| Formula | Space group | System | Method | Remark | Result |
|---|---|---|---|---|---|
| YLi₅F₈ | I4̄m2, No. 119 | - | HSE06 | doubtful: two programs disagree under PBEsol | computed electronic band gap 10.05 eV |
| C₅Sn₃ | R3m, No. 160 | - | N12 | - | E_f 1.36 eV per atom |
| TlMgAlI2Br4 | C2 | - | LDA | - | hole effective mass (harmonic mean over directions) 0.732 m_0 |
| LaCuAl2Ga | I4mm | +1.5% biaxial strain in the (001) plane | MACE-MPA-0 (machine-learned potential) | - | lowest zone-centre optic mode frequency (negative when imaginary) 93.72 1/cm |
| BaSrCu₃O₅ | Amm2, No. 38 | - | MACE-MPA-0 (machine-learned potential) | without LO-TO splitting | top zone-centre optical mode 554 1/cm |
| L12 Pt₃Ni | - | - | MACE-MPA-0 (machine-learned potential) | - | atomic volume 14.6 Å3/atom |
| Ta2O5 | C2/m | - | r²SCAN | - | largest O–ligand distance in the first coordination shell 2.089 Å |
| NaLiZrSe₃ | C2/m, No. 12 | (001) plane strained biaxially by -0.8% | PBEsol | - | lowest zone-centre optic mode frequency (negative when imaginary) 57.26 1/cm |
| VSbO5 | P4/nmm | - | PBEsol+U+D3(BJ)-ATM | doubtful: it relaxed to a cell whose proportions differ from the given one's by over 8% | static εr 26.7 |
| AlVO₄ | Cmcm, No. 63 | - | WC | doubtful: it includes the strain energy of another functional's geometry | E_f -2.67 eV per atom |
| ScHfMo4 | F-43m | at 2.5 GPa | optB88-vdW | - | computed electronic band gap 0.00 eV |
| WMoIrRu | Pmmm, No. 47 | - | r²SCAN | - | atomic volume 14.7 Å3/atom |